According to RPBE, a single Ti adatom on W(211) (remark: the same calculation in r2SCAN+rVV10 missed its lab check on metal adatoms) has an Ead, free-atom reference (negative for exothermic adsorption) of -5.432 eV.
According to r2SCAN+rVV10, a single Au adatom on the Ru(10-10) surface (remark: this method missed its lab check on metal adatoms; the slab's magnetism may be an artefact) has an Ead, free-atom reference (negative for exothermic adsorption) of -4.054 eV.
At the DFT (PBEsol) level, the Sb adatom on single-layer 1T-HfS2 (remark: not checked against measurements) shows an Ead, free-atom reference (negative for exothermic adsorption) of -1.015 eV.
At the rev-vdW-DF2 level, a single Ni adatom on monolayer h-BN under 3% of biaxial tension (remark: the same calculation in r2SCAN+rVV10 missed its lab check on metal adatoms; the program warned about an electronic state) shows an Ead, free-atom reference (negative for exothermic adsorption) of -1.346 eV.